Calculated properties

compound; space group; functional; enthalpy of formation [eV atom⁻¹]
tetragonal HgIn2Sc; P4/mmm, no. 123; MACE-MPA-0 (machine-learned potential); -0.30